Calculated properties

amorphous InGaZnO4 (cooled at 3 K/ps), O atom (bonded to 1 In, 1 Ga and 2 Zn; 2.57 Å from the defect) at interstitial H (charge -1; as H on metal; nearest metals Zn at 1.8 Å, Zn at 2.0 Å, Ga at 2.0 Å, Ga at 2.8 Å and Zn at 3.1 Å) | DFT-r2SCAN (remark: not checked against measurements; a learned potential made the glass; usually not the lowest form at this charge; without the cell's charged background, about 0.2 eV higher per unit of positive charge; with the core hole its sign may differ) | ΔEB(O 1s, initial state) with respect to the pristine-film O average: -0.31 eV | O 1s binding energy shift without final-state effects, relative to the same atom in the absence of the defect: -0.23 eV